ZrTiCo₂Sb₂ in P4̄m2, #115
functional: PET-OMat-S (machine-learned potential)
mixing energy relative to TiCoSb and ZrCoSb in the F4̄3m structure: 15.57 meV atom⁻¹